* Ag6Ga7O14 [R-3]: DFT-r2SCAN average volume per atom 12.2 Å3/atom
* CrAl16Pb7Se16S16 [P2, #3]: HSEsol average volume per atom 23.9 Å3/atom